DFT results

Compound; Case; Theory; Remark; Result
clean copper (111) surface; "HfCl4 adsorbed on a full inhibitor layer of thiophene (bound by thiophene → C4H3S* + ½ H2; 4.7 per nm²), less one molecule per cell,, lateral cell area: 1.48 nm²"; transition-state theory on optB88-vdW//r2SCAN+rVV10; "not checked against measurements; the inhibitors move aside, over an unknown barrier; with estimated vibrations"; log10 of the molecular desorption rate constant in s⁻¹ at 150 °C 12.5
non-crystalline SiO2 with 4.1 surface OH groups per square nanometer; "MoO2Cl2 adsorbed on a full inhibitor layer of (dimethylamino)dimethyl(3,3,3-trifluoropropyl)silane (bound by SiMe2(C2H4CF3)(NMe2) + H* → SiC5H10F3* + C2H7N; 2.1 per nm²), lateral cell area: 1.45 nm²"; transition-state theory on HSE06-D3(BJ)//r2SCAN+rVV10; "not checked against measurements; one patch of a glass that a learned potential made; the slab has a lower form; with estimated vibrations"; log10 of the molecular desorption rate constant in s⁻¹ at 250 °C 12.5
clean tungsten (110) surface; "(cyclopentadienyl)trimethoxohafnium adsorbed on a full inhibitor layer of butanethiol (bound by BuSH → C4H9S* + ½ H2; 6.1 per nm²), less one molecule per cell,, lateral cell area: 1.48 nm²"; transition-state theory on rev-vdW-DF2//r2SCAN+rVV10; "not checked against measurements; the reference layer relaxed to a lower form; with estimated vibrations"; log10 of the molecular desorption rate constant in s⁻¹ at 150 °C 12.1
O-terminated TiN(111) with 1 ML O on the sites of the next N layer and H on 1/3 of the O atoms; "bis(ethylcyclopentadienyl)ruthenium adsorbed on a full inhibitor layer of 3-hexyne (bound by hexyne + H* → C6H11*; 3.1 per nm²), lateral cell area: 1.62 nm²"; transition-state theory on r2SCAN+rVV10; "not checked against measurements; with estimated vibrations"; log10 of the molecular desorption rate constant in s⁻¹ at 150 °C 11.9
amorphous Si3N4 with 4.3 NH2 and 4.3 NH per nm², carrying the product of RuCpEt(CO)2 → RuC9H10O2* (with new covalent bonds); H2 adsorbed, 1.16 nm² cell; transition-state theory on optB88-vdW//r2SCAN+rVV10; "not checked against measurements; one patch of a glass that a learned potential made; the reference surface relaxed to a lower form; the slab has a lower form"; "log10 of the molecular desorption rate constant in s⁻¹ at 150 °C 12.7; log10 of the molecular desorption rate constant in s⁻¹ at 250 °C 12.7; log10 of the molecular desorption rate constant in s⁻¹ at 350 °C 12.8; log10 of the molecular desorption rate constant in s⁻¹ at 450 °C 12.8"
clean ruthenium (0001) surface; "dicarbonyl(cyclopentadienyl)cobalt adsorbed on a full inhibitor layer of acetic acid (bound by AcOH → C2H3O2* + ½ H2; 7.6 per nm²), lateral cell area: 1.57 nm²"; transition-state theory on optB88-vdW//r2SCAN+rVV10; "not checked against measurements; with estimated vibrations"; "log10 of the molecular desorption rate constant in s⁻¹ at 150 °C 11.8; log10 of the molecular desorption rate constant in s⁻¹ at 250 °C 12.8"
clean molybdenum (110) surface; "H2 adsorbed on a full inhibitor layer of HCOOH (bound by HCOOH → CHO2* + ½ H2; 7.2 per nm²), lateral cell area: 1.54 nm²"; transition-state theory on rev-vdW-DF2//r2SCAN+rVV10; r2SCAN+rVV10 missed its lab check on layers' densities and losses; "log10 of the molecular desorption rate constant in s⁻¹ at 250 °C 13.0; log10 of the molecular desorption rate constant in s⁻¹ at 350 °C 13.0; log10 of the molecular desorption rate constant in s⁻¹ at 450 °C 13.0"
hydroxylated hexagonal La2O3(0001), with 10.0 OH per nm²; "tetrakis(dimethylamido)hafnium adsorbed on a full inhibitor layer of butanethiol (bound by BuSH + OH* → C4H9S* + H2O; 5.8 per nm²), less one molecule per cell,, 1.20 nm² cell"; transition-state theory on ωB97M-V//r2SCAN+rVV10; "not checked against measurements; the slab has a lower form; the surface has many forms, and lower ones may exist; with estimated vibrations"; "log10 of the molecular desorption rate constant in s⁻¹ at 150 °C 9.9; log10 of the molecular desorption rate constant in s⁻¹ at 250 °C 11.7; log10 of the molecular desorption rate constant in s⁻¹ at 350 °C 12.8"
non-crystalline HfO2 with 6.7 surface OH groups per square nanometer; "trichloro(cyclopentadienyl)hafnium adsorbed on a full inhibitor layer of acetylacetone (enol) (bound by Hacac + OH* → C5H7O2* + H2O; 3.3 per nm²), lateral cell area: 1.19 nm²"; transition-state theory on optB88-vdW//r2SCAN+rVV10; "not checked against measurements; one patch of a glass that a learned potential made; with estimated vibrations"; "log10 of the molecular desorption rate constant in s⁻¹ at 150 °C 9.8; log10 of the molecular desorption rate constant in s⁻¹ at 250 °C 11.4; log10 of the molecular desorption rate constant in s⁻¹ at 350 °C 12.4"
OH-terminated a-MoO3 (4.1 OH/nm²) as a model for molybdenum native oxide; "tricarbonyl(trimethylenemethane)ruthenium adsorbed on a full inhibitor layer of butylphosphonic acid (bound by BuPO3H2 + OH* → PC4H10O3* + H2O; 3.4 per nm²), less one molecule per cell,, lateral cell area: 1.46 nm²"; transition-state theory on rev-vdW-DF2//r2SCAN+rVV10; "not checked against measurements; a structure isn't fully relaxed; one patch of a glass that a learned potential made; the reference layer relaxed to a lower form; with estimated vibrations"; log10 of the molecular desorption rate constant in s⁻¹ at 150 °C 12.3
Si(100)-(2×1), with one Cl on each dimer atom; methoxo(methyl)bis(methylcyclopentadienyl)hafnium adsorbed, 1.18 nm² cell; transition-state theory on r2SCAN+rVV10; not checked against measurements; log10 of the molecular desorption rate constant in s⁻¹ at 150 °C 12.3
(0001)-oriented 4H-SiC whose topmost Si atoms each carry one chemisorbed H; tricarbonyl(2,3-dimethylbutadiene)ruthenium adsorbed, lateral cell area: 0.98 nm²; transition-state theory on ωB97M-V//r2SCAN+rVV10; "not checked against measurements; on the hexagonally stacked one of this polytype's two terraces"; log10 of the molecular desorption rate constant in s⁻¹ at 150 °C 12.4
bare Pnma-NiSi(010) (b < a, c); "bis(ethylcyclopentadienyl)ruthenium adsorbed on a full inhibitor layer of butanethiol (bound by BuSH → C4H9S* + H*; 4.4 per nm²), less one molecule per cell,, lateral cell area: 1.13 nm²"; transition-state theory on r2SCAN+rVV10; "not checked against measurements; a better pose may have been missed; the reference layer relaxed to a lower form; the slab has a lower form; with estimated vibrations"; log10 of the molecular desorption rate constant in s⁻¹ at 150 °C 12.0